(0001) face of beta-Si₃N₄ carrying 6.0 OH and 6.0 NH groups per square nanometer, etch step (*N)2(*NH)Si(OH) + HF(g) + NH3(g) → (*N)2(*NH)SiF + H2O(g) + NH3(g) (HF replacing OH, with NH3 as the proton's relay), 1.50 nm² cell by HSE06-D3(BJ)//r2SCAN+rVV10 with a CCSD(T) cluster correction (remark: r2SCAN+rVV10 missed its lab check on barriers; a higher saddle may lie on the way; a lower path may exist; the saddle covers only a later part of the step; the saddle covers only part of the step; the surface is metastable, as it has a lower form) → reverse barrier (from the adsorbed products) 1.51 eV
clean Si(100) surface in the p(2×2) buckled-dimer reconstruction, etch step COF2(g) → COF (on 2 Si) + F (on 1 Si) (COF2 breaking its C-F bond), 1.18 nm² cell by rev-vdW-DF2//r2SCAN+rVV10 (remark: not checked against measurements; the path starts from an adduct; the saddle covers only a later part of the step; the saddle covers only part of the step) → reverse barrier 1.81 eV
near-interface Si dangling bond backed by three O, SiO₂ on Si(110), 4.3 Å into the amorphous SiO2 from interface 2, total charge 0, reaction: Si• + NH3 → Si-NH2 + H by r2SCAN (remark: one path at one site in one model; the bonds that change differ from those named; not checked against measurements) → reverse barrier 0.25 eV
(110)-oriented IrO₂ with a clean surface, etch step CCl4(g) → CCl3 (on 1 Ir) + Cl (on 1 Ir), where the CCl3 is held only through its Cl, with no bond from its C to the surface (CCl4 breaking its C-Cl bond), 1.20 nm² cell by RPBE//r2SCAN+rVV10 (remark: not checked against measurements; a far lower form of the product probably exists; its electronic state is in doubt) → reverse barrier 0.12 eV
Si dangling bond bonded to two Si atoms and one Ge atom near the interface of a HfO₂/SiO₂ gate stack on strained Si₀.₅Ge₀.₅(001), Si₀.₅Ge₀.₅ at the in-plane lattice constant of Si, 0.5 Å into the Si0.5Ge0.5 from interface 1, the upper (001) face of Si0.5Ge0.5 against SiO2, total charge +1, reaction: Si-H → bare Si + H in a nearby bond by HSE06 (remark: one path at one site in one model; the products have a lower arrangement; a carrier stays in the bands, so the reacting atoms have another charge; this method missed its lab check) → reverse barrier 0.64 eV, reaction energy (final less initial state) 1.90 eV
(101̄0) face of α-quartz SiO₂ carrying 7.6 vicinal silanol groups per nm², etch step (*O)SiF3 + HF(g) → *OH + SiF4(g) (HF breaking the last Si-O back bond, with a neighbouring group of the surface as the proton's relay; once the site has reacted with 2 HF), 1.31 nm² cell by rev-vdW-DF2//r2SCAN+rVV10 (remark: r2SCAN+rVV10 missed its lab check on barriers; a higher saddle may lie on the way; other bonds change too; the saddle covers only a later part of the step; the saddle covers only part of the step) → reverse barrier (from the adsorbed products) 0.40 eV
SiO₂ on Si₀.₅Ge₀.₅(001) coherently strained to Si, Si dangling bond (backed by two Si and one Ge, a centre of the Pb family) near the interface, 0.9 Å into the Si0.5Ge0.5 from interface 1, total charge 0, reaction: Si-F + H2O → Si-OH + HF by HISS (remark: one path at one site in one model; not checked against measurements) → reverse barrier 1.06 eV
C₃≡Si• defect near the nitrided SiO₂/4H-SiC interface on the (0001) and (000-1) faces, 0.7 Å into the 4H-SiC from interface 1, the Si face, (0001), of 4H-SiC against nitrided SiO2, total charge 0, reaction: Si-H + HF → Si-F + H2 by HSE06 (remark: one path at one site in one model; the products have a lower arrangement; not checked against measurements) → reverse barrier 2.61 eV, reaction energy (final less initial state) -0.85 eV
N3≡Ga• dangling bond near the SiO₂/Al₀.₂₅Ga₀.₇₅N polar-face interfaces, 0.6 Å into the Al0.25Ga0.75N from interface 1, the metal face, (0001), of Al0.25Ga0.75N against SiO2, total charge 0, reaction: among the atoms of Ga• + H2O, a step that breaks Ga-O and O-H and forms Al-O, Ga-H, Ga-O and Ga-O by HISS (remark: one path at one site in one model; a more direct path may be much lower; an end point may not be fully relaxed; may include a change elsewhere in the stack; the end is hardly a minimum; the climb out of an intermediate well exceeds this barrier; more than one step, with one saddle converged; the products have a lower arrangement; no saddle lies above both ends; not checked against measurements) → reverse barrier 0.00 eV
Ge3≡Ge• dangling bond near the HfO₂/Ge(001) interface, 0.7 Å into the Ge from interface 2, the lower (001) face of Ge against HfO2, total charge 0, reaction: among the atoms of Ge• + HCl, a step that breaks Ge-Ge, Hf-O and O-H and forms Ge-H and Hf-Cl by r2SCAN+rVV10 (remark: one path at one site in one model; a more direct path may be much lower; the end is hardly a minimum; the climb out of an intermediate well exceeds this barrier; more than one step, with one saddle converged; the products have a lower arrangement; not checked against measurements) → reverse barrier 0.00 eV
oxygen vacancy (V_O) in the vicinity of the SiO₂/Ge(001) interface, 0.5 Å into the amorphous SiO2 from interface 1, total charge 0, reaction: Si-Ge + H2 → Si-H + H-Ge by HISS (remark: one path at one site in one model; an end point may not be fully relaxed; may include a change elsewhere in the stack; more than one step, with one saddle converged; not checked against measurements) → reverse barrier 1.91 eV
hydroxylated (0001) surface of wurtzite-type ZnO, bearing 5.6 bridging OH groups per square nanometre, reaction O-H* + SnBr4 → O-SnBr3* + HBr (first ligand exchange), 1.08 nm² cell by rev-vdW-DF2//r2SCAN+rVV10 (remark: r2SCAN+rVV10 missed its lab check on barriers; a higher saddle may lie on the way; the polar slab has an unscreened field; the saddle covers only a later part of the step; the saddle covers only part of the step; the saddle may be that of another motion) → reverse barrier (from the adsorbed products) 0.04 eV